Simulation summary

When Mg2AuAlTe4 in I-42m is calculated with GGA-PBEsol, the effective mass of electrons is 0.11 m0. When CoAg₃ in No. 221 is calculated with optB88-vdW (remark: doubtful), the net spin moment is 0.37 μB per atom.